Simulation summary

- pristine (-111) facet of monoclinic-phase HfO$_2$, ordered monolayer of the carboxylic acid C12H25NO2 (R-COOH → RCOO* + H*, R = 11-aminoundecyl, H* on a surface anion), packing density 4.58 molecules/nm², 2 per supercell: optB88-vdW on rev-vdW-DF2 geometries (remark: this kind of calculation missed its lab check; such changes were mostly too negative) WF shift vs. uncoated substrate (flat-band vacuum-level step) -2.21 eV
- Ru replacing Si at the Σ5 (310) symmetric tilt boundary about [001] in fluorite-structured CoSi$_2$, one impurity atom per 0.89 nm²: GGA-PBEsol (remark: not checked against measurements; the fracture surfaces are metastable) ΔW$_{sep}$ per solute atom (Rice-Wang), solute at the most stable site of either fracture surface, negative for embrittlement -1.25 eV
- interstitial F in amorphous Ga-Zn oxide (Ga:Zn = 1:2), at a site where it rests at charge -1 as a fluoride ion, with F bonded to Zn at 1.91 Å, Zn at 2.11 Å, Zn at 2.32 Å, Fermi level at the conduction band minimum, against ½F2: HSE06 (relaxed in HSE06) (remark: a learned potential made the glass; not checked against measurements; one site in one model) ΔE$_f$ (charge -1) -3.91 eV
- dissociation of adsorbed Mo(C$_6$H$_6$)$_2$ into adsorbed Mo(C$_6$H$_6$) and C$_6$H$_6$ on the Si-terminated Mo$_5$Si$_3$(110) surface: r2SCAN+rVV10//rev-vdW-DF2 (remark: the same calculation in rev-vdW-DF2 missed its lab check; the path may rise further; only an estimate, as no saddle converged) E$_{TS}$ − E$_{IS}$, with the adsorbed reactant as initial state 2.39 eV, transition-state energy relative to the gas-phase reactant 1.18 eV
- cuprite (Cu$_2$O), Ca$_{\mathrm{i}}$ diffusion, path: the lowest for long-range travel, charge +2: r2SCAN meta-GGA (remark: a rival form or path lies close; not checked against measurements) lowest principal component of the activation elastic dipole tensor, transition state minus the orientation average of the ground state (positive if the crystal expands) -11.3 eV, second-largest eigenvalue of the migration dipole tensor P$_{sad}$ − ⟨P$_{gs}$⟩, ground state averaged over its orientations, positive sign for dilation -10.2 eV, maximum eigenvalue of the elastic dipole difference P$_{saddle}$ − ⟨P$_{gs}$⟩, with ⟨ ⟩ the average over orientations (positive = expansive) -4.0 eV
- [Sc(C$_2$O$_4$)(H$_2$O)$_5$]⁺(aq) + C$_2$O$_4$²⁻(aq) ⇌ [Sc(C$_2$O$_4$)$_2$(H$_2$O)$_3$]⁻(aq) + 2 H$_2$O, ligand, in any protonation state: oxalate: DLPNO-CCSD(T)/CBS//B3LYP-D4 plus ωB97M-V/SMD solvation with no outer waters (remark: the same calculation in ωB97M-V/SMD missed its lab check; the method's mean absolute error on like measurements is 9.5 log units) log stability constant (log₁₀ K) at 25 °C 17.3
- alpha-Al$_2$O$_3$, substitutional arsenic impurity at the aluminum site, M$_{tot}$ = 1 μ_B at q = -1, M$_{tot}$ = 0 μ_B at q = -2: HSE06 + one-dimensional multiphonon theory (remark: such values missed their lab check badly, and real capture can be far faster) electron capture cross section by direct multiphonon emission at 300 K for the defect in charge state -1 2.6e-18 cm², electron capture cross section by direct multiphonon emission at 150 K for the defect in charge state -1 6.9e-19 cm², electron capture cross section by direct multiphonon emission at 450 K for the defect in charge state -1 4.5e-18 cm², direct multiphonon electron capture coefficient at 300 K for the defect in charge state -1 4.9e-11 cm³/s, thermal activation energy of σ$_n$ near 300 K, electron capture at q = -1 0.04 eV
- GaMe3 adsorbed on GaAs(110), with one OH on each top Ga and one H on each top As, coverage 0.74 per nm², intact: r2SCAN+rVV10 (remark: the surface is metastable, as it has a lower form; at best metastable, as a reacted form is lower in r2SCAN+rVV10) Q$_{Bader}$(adsorbate), net -0.06 e, adsorption-induced change in vacuum level, ΔE$_{vac}$ 0.32 eV